r2SCAN on HSE06 geometries run on monoclinic zirconium oxide, Si-vacancy pair (SiZr–VO), charge -1, spin 1/2, on the O site with 3 Zr at a mean 2.09 Å, about C1 symmetry, nucleus: Zr with 6 O at 2.03 to 2.20 Å, 3.45 Å from the atom with the most spin (remark: the isotropic part lacks core polarization; in a test radical the isotropic part was over 25% off the all-electron value) finished: axial ⁹¹Zr hyperfine coupling b (A∥ = a + 2b) = -1.85 MHz